{"compound": "HCl-modified hydroxylated m-HfO2(-111) (2.3 terminal + 2.3 bridging OH/nm², plus 6.1 HCl/nm²)", "system": "recoil ejection of HCl from the surface, kick along the outward normal to the group HCl as a whole, which has no covalent bonds to the surface and whose Cl is outermost, 1.31 nm² cell at 0 K", "method": "RPBE on r2SCAN geometries", "remark": "not checked against measurements", "frozen-atom removal energy (to take neutral HCl far away with every atom frozen) [eV]": 0.10}